interstitial O in amorphous InGaZnO4 of low density (5.53 g/cm³), at a site where it rests at charge 0 as a peroxide ion, with O bonded to Zn at 2.05 Å, Zn at 2.05 Å, Zn at 2.35 Å, and O bonded to Zn at 2.14 Å, In at 2.20 Å, In at 2.26 Å
functional: HISS
remark: a learned potential made the glass; not checked against measurements, and a related check on crystals missed; a single hole may be bound too weakly; one site in one model
transition level below conduction band (0/-1): 1.15 eV
transition level below conduction band (-1/-2): 1.57 eV
transition level above valence band (0/-1): 2.29 eV
transition level above valence band (-1/-2): 1.87 eV

H2O adsorbate on the (101) surface of α-cristobalite SiO2 with a single silanol coverage of 4.9 per nm², associative (non-dissociative) adsorption at 0.61 nm⁻²
functional: CCSD(T)-corrected RPA+rSE//r²SCAN+rVV10
remark: this method missed its lab check
adsorption energy (negative if bound): -0.68 eV